First-principles data

atomic H adsorbed on Al/Rh-terminated RhAl(110) precovered with 2.0 Al(CH3) per nm², 1.01 nm² cell by rev-vdW-DF2 → shortest adsorbate-to-substrate H–Rh bond distance 1.80 Å